orthorhombic BaSrZr2O6 (space group Amm2, orthorhombic), +1% uniaxial strain along [001] / PBEsol (remark: doubtful) / hole effective mass mh* harmonically averaged over directions: 1.353 m₀
defect chalcopyrite CdAl2Te4 (space group I-4, tetragonal), +3% biaxial strain in the (001) plane, other dimensions held / LDA / hole effective mass mh* harmonically averaged over directions: 0.295 m₀ / ΔE vs. the undeformed cell: 10.85 meV/atom / average in-plane stress (tensile positive): 1.838 GPa
tetragonal InYAl2N4 (space group P-42m, tetragonal) / PBE / hole effective mass mh* harmonically averaged over directions: 1.383 m₀
LiAgTaNbO6 (space group R3), +2% uniaxial strain along [1-100] / PBE (remark: doubtful) / hole effective mass mh* harmonically averaged over directions: 1.812 m₀
tetragonal ordered Sn0.5Si0.5O2 (space group I-4, tetragonal), on the lattice of GeSiO4 / r2SCAN (remark: doubtful) / hole effective mass mh* harmonically averaged over directions: 3.115 m₀
cubic AlP, +1.6% biaxial strain in the (110) plane / PBEsol / hole effective mass mh* harmonically averaged over directions: 0.340 m₀ / ΔE vs. the undeformed cell: 5.671 meV/atom / average in-plane stress (tensile positive): 2.750 GPa
rhombohedral ordered In0.25Al0.75P (space group R3m, rhombohedral), -0.75% biaxial strain in the (10-10) plane / mBJ / hole effective mass mh* harmonically averaged over directions: 0.440 m₀
rhombohedral ZrNCl (space group R-3m, rhombohedral), -1.5% biaxial strain in the (0001) plane / r2SCAN+D3(BJ) / hole effective mass mh* harmonically averaged over directions: 0.876 m₀ / ΔE vs. the undeformed cell: 6.531 meV/atom / average in-plane stress (tensile positive): -3.996 GPa
rhombohedral Li2PTaO6 (space group R3, rhombohedral) / LDA (remark: doubtful) / hole effective mass mh* harmonically averaged over directions: 3.485 m₀
rhombohedral CaCl2 (space group R-3m, rhombohedral) / r2SCAN+D3(BJ)-ATM / hole effective mass mh* harmonically averaged over directions: 1.256 m₀
Bi2Te3, sheet / WC / hole effective mass mh* harmonically averaged over directions: 1.058 m₀
orthorhombic GaAlBP3 (space group C222_1, orthorhombic) / PBE / hole effective mass mh* harmonically averaged over directions: 0.315 m₀